First-principles data

When SrTaO3 (space group I4/mcm) is calculated with DFT-PBEsol, the density of electronic states g(E) within roughly 0.2 eV on either side of the Fermi level is 0.244 states/eV per atom.
We ran rSCAN on Ru2Ir3Co (space group Amm2) (+2% uniaxial strain along [100]) and found that its density of electronic states g(E) within roughly 0.2 eV on either side of the Fermi level is 0.943 states/eV per atom, its spin polarisation in the vicinity of the Fermi level is 4.04 % and its highest spin moment of any atom is 1.844 Bohr magnetons.
We ran AM05 on C2Si3 (space group Imma) (at 4.5 GPa) (remark: doubtful) and found that its density of electronic states g(E) within roughly 0.2 eV on either side of the Fermi level is 0.174 states/eV per atom.
We ran DFT-PBEsol on Rb2NbBr4I2 (space group I4/mmm) and found that its density of electronic states g(E) within roughly 0.2 eV on either side of the Fermi level is 0.968 states/eV per atom.
We ran DFT-PBEsol on NaCl-type mercury selenide (at 4.5 GPa) and found that its density of electronic states g(E) within roughly 0.2 eV on either side of the Fermi level is 0.466 states/eV per atom and its avg. Fermi velocity v_F is 7.359 10⁵ m/s.
When TiTa5Ge3 (space group R3) (+1.6% biaxial strain in the (0001) plane, other dimensions held) is calculated with SG4, the density of electronic states g(E) within roughly 0.2 eV on either side of the Fermi level is 0.481 states/eV per atom.
When Ta5Mo (space group Cmmm) (at 12 GPa) is calculated with DFT (r2SCAN), the density of electronic states g(E) within roughly 0.2 eV on either side of the Fermi level is 1.027 states/eV per atom.
We ran DFT-PBEsol on Zr5Al2C3 (space group R-3m) (on the lattice of Ti5Al2C3) and found that its density of electronic states g(E) within roughly 0.2 eV on either side of the Fermi level is 0.579 states/eV per atom.
When TiMnIrNi (space group P4_2/mmc) is calculated with DFT-PBEsol (remark: doubtful: it relaxed to a cell whose proportions differ from the given one's by over 8%), the density of electronic states g(E) within roughly 0.2 eV on either side of the Fermi level is 0.834 states/eV per atom, the spin polarisation in the vicinity of the Fermi level is -19.41 %, the modulus of rigidity (Hill average) is 104.1 GPa, the Young's modulus (Voigt–Reuss–Hill average) is 268.6 GPa, the elastic stiffness constant C11 is 283.3 GPa and the elastic stiffness constant C12 is 141.5 GPa.
When titanium monoselenide (space group Pnma) (+1.6% uniaxial strain along [001]) is calculated with r2SCAN+rVV10, the density of electronic states g(E) within roughly 0.2 eV on either side of the Fermi level is 0.530 states/eV per atom.
When CaMgAuSi2 (space group I-4m2) is calculated with DFT (LDA), the density of electronic states g(E) within roughly 0.2 eV on either side of the Fermi level is 0.212 states/eV per atom.
We ran optB88-vdW on Ir5Ga3 (space group Cmmm) and found that its density of electronic states g(E) within roughly 0.2 eV on either side of the Fermi level is 0.718 states/eV per atom.
We ran DFT (LDA) on Mg4CoCu3 (space group P4/mmm) and found that its density of electronic states g(E) within roughly 0.2 eV on either side of the Fermi level is 0.498 states/eV per atom, its spin polarisation in the vicinity of the Fermi level is -21.55 % and its highest spin moment of any atom is 0.771 Bohr magnetons.
We ran HISS on Pd2Pt3Ni2 (space group I4mm) and found that its density of electronic states g(E) within roughly 0.2 eV on either side of the Fermi level is 0.511 states/eV per atom, its spin polarisation in the vicinity of the Fermi level is -56.93 % and its highest spin moment of any atom is 1.088 Bohr magnetons.
We ran HISS on MnGe2 (space group I4/mcm) and found that its density of electronic states g(E) within roughly 0.2 eV on either side of the Fermi level is 0.318 states/eV per atom, its spin polarisation in the vicinity of the Fermi level is -7.55 % and its highest spin moment of any atom is 3.175 Bohr magnetons.
We ran hybrid DFT (HSE06) on ScCu2GeP (space group I4mm) and found that its density of electronic states g(E) within roughly 0.2 eV on either side of the Fermi level is 0.422 states/eV per atom.